DFT results

r²SCAN gives TiV3Mo2Ru2N4 [C2] an average bond length from Ti to its 3 closest atoms of 2.083 angstrom and an average bond length from V to its 3 closest atoms of 2.025 angstrom.